Simulation summary

Formula	Symmetry	Case	Method	ΔV/V [%]
Al3B5N8	P-6m2, no. 187	at a pressure of 8 GPa	r2SCAN+D3(BJ)	-16.37
NaF5	I4_1/amd, no. 141	at a pressure of 5 GPa	r2SCAN	-10.76
In2GeS4	I-4m2, no. 119	at a pressure of 2 GPa	r2SCAN	-3.003
In3Se2S	P3m1, no. 156	at a pressure of 3 GPa	HSE06+D3	-9.314
CoAuAgIn	I-4m2	at 6 GPa	PBEsol	-3.926
CoCuIn	I4mm, no. 107	at a pressure of 4 GPa	r2SCAN	-2.520
Ca2PdAu3In2	P3m1, no. 156	at a pressure of 1 GPa	r2SCAN	-1.240
GaAl3B2N6	P3m1	at 2.5 GPa	r2SCAN	-1.023
Fe2AsI	R3m, no. 160	at a pressure of 4.5 GPa	rev-vdW-DF2	-11.65
Ti2Ag3	I4/mmm, no. 139	at a pressure of 10 GPa	r2SCAN	-6.905
titanium disulfide (TiS2)	R-3m, no. 166	at a pressure of 4 GPa	r2SCAN+D3(BJ)	-8.578
Hf3In2	R-3m	at 1 GPa	r2SCAN	-0.873
Mn3Fe3Pt2Ni2	P4mm, no. 99	at a pressure of 3 GPa	PBEsol	-1.526
W6PtRh	P4/mmm, no. 123	at a pressure of 3 GPa	r2SCAN	-0.937
TaV2Nb2Si10	I4/mmm, no. 139	at a pressure of 7.5 GPa	r2SCAN	-3.736
In3Al4As4Bi3	R3m, no. 160	at a pressure of 2 GPa	r2SCAN	-3.448
Y3Ir2AgIn3	P-62m, no. 189	at a pressure of 2 GPa	r2SCAN	-1.857
Ga3B2SbN3As3	P31m, no. 157	at a pressure of 3 GPa	r2SCAN	-2.712
VWS3Se	P3m1, no. 156	at a pressure of 8 GPa	r2SCAN+D3(BJ)	-10.76
Fe4Co3	I4/mmm, no. 139	at a pressure of 8 GPa	PBEsol	-3.379
ScTaPt4Ga2	P-6m2, no. 187	at a pressure of 3 GPa	r2SCAN	-1.486
Pb4SnSe2Te3	R3m, no. 160	at a pressure of 2 GPa	HSE06	-3.924
AgCu2Al4	R-3m, no. 166	at a pressure of 2 GPa	r2SCAN	-1.723
DyPtSb	I-4m2	at 3 GPa	PBEsol	-2.711
Nb3SnS5Se3	P3m1, no. 156	at a pressure of 1.5 GPa	r2SCAN+rVV10	-3.563
InAl2C	P6_3/mmc, no. 194	at a pressure of 4 GPa	r2SCAN	-3.364
C34H42N6NiS4	P-1, no. 2	at a pressure of 3 GPa	r2SCAN+D3(BJ)	-16.38
Y3InN2	P6_3/mmc, no. 194	at a pressure of 16 GPa	r2SCAN	-10.96
SrTa4O11	P6_322, no. 182	at a pressure of 16 GPa	HSE06	-7.492
Rh2Pt3Cu2	R3m, no. 160	at a pressure of 8 GPa	r2SCAN	-3.064
MnPd4CuGa2	P4/mmm, no. 123	at a pressure of 6 GPa	PBEsol	-3.163
RhCu7	P-6m2, no. 187	at a pressure of 2.5 GPa	r2SCAN	-1.662